{"formula": "RbGdNiO3", "sg": "Cmcm, no. 63", "xc": "HSE06", "calculated least direct gap [eV]": 3.54}